DFT results

Task: estimate the rev-vdW-DF2 result for the CH3CH(CH2)CH3* → CH3C(CH2)CH3* + H* step on a η2-CuAl(001) slab with Al/Cu termination, Miller indices referred to axes b < c < a (remark: the barrier may be too low, as DFT didn't follow the whole path).
Answer: length of the breaking C-H bond in the transition state 2.10 Å, magnitude of the TS imaginary frequency with the slab atoms held fixed 127 cm^-1, q_Bader(ads) at the TS -0.83 e and ΔZPE‡ (forward) -0.14 eV

Q: What does rev-vdW-DF2 give for the elementary step CH3OH* → CH2OH* + H* on Ru(0001) precovered with 1.9 cyclopentadienyl groups per nm² (1.59 nm² cell)?
A: The length of the breaking C-H bond in the transition state is 1.47 Å, the magnitude of the TS imaginary frequency with the slab atoms held fixed is 952 cm^-1, the q_Bader(ads) at the TS is -0.19 e and the ΔZPE‡ (forward) is -0.17 eV.

Task: estimate the rev-vdW-DF2 result for the reaction Rh(CH2CHCHCH2)(Cp)* → Rh(CH2CHCHCH)(Cp)* + H* on Rh(111) precovered with 1.9 (Cp) per nm² (1.57 nm² cell).
Answer: length of the breaking C-H bond in the transition state 1.54 Å, magnitude of the TS imaginary frequency with the slab atoms held fixed 768 cm^-1, q_Bader(ads) at the TS -0.32 e and ΔZPE‡ (forward) -0.18 eV

Q: What does rev-vdW-DF2 give for the reaction Ni(Me-amd)* → Ni(CH3NC(CH3)NCH2)* + H* on Al-terminated NiAl(100) (Me-amd: N,N'-dimethylacetamidinate) (remark: the barrier may be too low, as DFT didn't follow the whole path)?
A: The length of the breaking C-H bond in the transition state is 1.61 Å, the magnitude of the TS imaginary frequency with the slab atoms held fixed is 739 cm^-1, the q_Bader(ads) at the TS is -3.29 e and the ΔZPE‡ (forward) is -0.14 eV.

Task: estimate the rev-vdW-DF2 result for the reaction CoCp(CO)2* → Co(cyclo[CCHCHCHCH])(CO)2* + H* on Co/Si-terminated CoSi(100) precovered with 2.6 N(CH3)2 per nm² (1.56 nm² cell).
Answer: length of the breaking C-H bond in the transition state 1.40 Å, magnitude of the TS imaginary frequency with the slab atoms held fixed 340 cm^-1, q_Bader(ads) at the TS -0.66 e and ΔZPE‡ (forward) -0.14 eV

Q: What does rev-vdW-DF2 give for HCOOH* → COOH* + H* on EtCp-precovered Mo(110) (2.3 EtCp/nm²) (1.75 nm² cell) (remark: the barrier may be far too high, as the path may not begin at the reactant's lowest pose)?
A: The length of the breaking C-H bond in the transition state is 1.42 Å, the magnitude of the TS imaginary frequency with the slab atoms held fixed is 626 cm^-1, the q_Bader(ads) at the TS is -1.02 e and the ΔZPE‡ (forward) is -0.14 eV.

Task: estimate the rev-vdW-DF2 result for the reaction Co(iPr-dad)2* → Co(CH3CH(CH3)NCHCNCH(CH3)CH3)(iPr-dad)* + H* on Si-terminated CoSi2(111) precovered with 6.1 H per nm² (1.49 nm² cell, iPr-dad: 1,4-diisopropyl-1,4-diazabutadiene).
Answer: length of the breaking C-H bond in the transition state 1.48 Å, magnitude of the TS imaginary frequency with the slab atoms held fixed 1082 cm^-1, q_Bader(ads) at the TS -0.39 e and ΔZPE‡ (forward) -0.15 eV

Task: estimate the rev-vdW-DF2 result for the reaction (EtCp)* → cyclo[C(CH2CH2)CHCHCHCH]* + H* on Al/Ru-terminated RuAl(110).
Answer: length of the breaking C-H bond in the transition state 1.55 Å, magnitude of the TS imaginary frequency with the slab atoms held fixed 962 cm^-1, q_Bader(ads) at the TS -0.94 e and ΔZPE‡ (forward) -0.14 eV

Q: What does rev-vdW-DF2 give for the reaction Cu(hfac)(cod)* → Cu(cyclo[CCH2CH2CHCHCH2CH2CH])(hfac)* + H* on Al-terminated θ-CuAl2(001) precovered with 15.9 Al per nm² (1.83 nm² cell, cod: 1,5-cyclooctadiene, hfac: hexafluoroacetylacetonate) (remark: the surface itself rearranges)?
A: The length of the breaking C-H bond in the transition state is 1.46 Å, the magnitude of the TS imaginary frequency with the slab atoms held fixed is 911 cm^-1 and the ΔZPE‡ (forward) is -0.22 eV.

Q: What does rev-vdW-DF2 give for CHCHCHC(ads) → CCHCHC(ads) + H(ads) on tetragonal MoSi2(110) (Mo/Si termination)?
A: The length of the breaking C-H bond in the transition state is 1.48 Å, the magnitude of the TS imaginary frequency with the slab atoms held fixed is 867 cm^-1, the q_Bader(ads) at the TS is -3.24 e and the ΔZPE‡ (forward) is -0.16 eV.

Task: estimate the rev-vdW-DF2 result for the reaction of Pt(acac)2* with O* to form Pt(CH3C(O)CHC(CH2)O)(acac)* and OH* on the Pt(111) surface (acac: acetylacetonate) (remark: the barrier may be too low, as DFT didn't follow the whole path).
Answer: length of the breaking C-H bond in the transition state 1.57 Å, forming H-O bond distance at the TS 1.09 Å, magnitude of the TS imaginary frequency with the slab atoms held fixed 258 cm^-1, q_Bader(ads) at the TS -0.15 e and ΔZPE‡ (forward) -0.12 eV

Task: estimate the rev-vdW-DF2 result for the reaction Ni(CH2CHCH2)(Cp)* → Ni(CH2CHCH)(Cp)* + H* on Ni/Si-terminated NiSi(111) precovered with 5.2 Cl per nm² (1.16 nm² cell) (remark: the layer rearranges into a higher form than its reference, and a lower one may exist; the search may have missed a lower arrangement of the layer; the barrier may be too low, as DFT didn't follow the whole path).
Answer: length of the breaking C-H bond in the transition state 1.55 Å, magnitude of the TS imaginary frequency with the slab atoms held fixed 745 cm^-1, q_Bader(ads) at the TS -0.11 e and ΔZPE‡ (forward) -0.15 eV

Task: estimate the rev-vdW-DF2 result for the reaction CH3OH* → CH2OH* + H* on Ir(111) precovered with 2.5 Me-amd per nm² (1.61 nm² cell, Me-amd: N,N'-dimethylacetamidinate).
Answer: length of the breaking C-H bond in the transition state 1.49 Å, magnitude of the TS imaginary frequency with the slab atoms held fixed 787 cm^-1, q_Bader(ads) at the TS -0.02 e and ΔZPE‡ (forward) -0.14 eV

Q: What does rev-vdW-DF2 give for the reaction CH3O* → HCHO* + H* on Al-terminated D023-ZrAl3(110)?
A: The length of the breaking C-H bond in the transition state is 1.74 Å, the magnitude of the TS imaginary frequency with the slab atoms held fixed is 1071 cm^-1, the q_Bader(ads) at the TS is -1.72 e and the ΔZPE‡ (forward) is -0.22 eV.

Q: What does rev-vdW-DF2 give for the surface reaction CH3CCHCCH2(ads) → CH3CCHCCH(ads) + H(ads) on ScSi(010) with mixed Sc/Si termination (c < a < b)?
A: The length of the breaking C-H bond in the transition state is 1.88 Å, the magnitude of the TS imaginary frequency with the slab atoms held fixed is 770 cm^-1, the q_Bader(ads) at the TS is -2.48 e and the ΔZPE‡ (forward) is -0.14 eV.